First-principles data

Crystal	Space group	Case	Functional	ε(0)
ScAl3O6	P-3m1	at 4 GPa	DFT (PBE)	14